Simulation summary

| Compound | Case | Method | Remark | Binding energy of the complex for Fermi energy at mid-gap (isolated defects minus complex) [eV] |
|---|---|---|---|---|
| ferroelectric orthorhombic HfO2 | vacancy-vacancy pair (V_Hf–V_O) | DFT-HSE06 | v_Hf(-4) may not be converged; v_Hf can rearrange into a lower defect | 3.22 |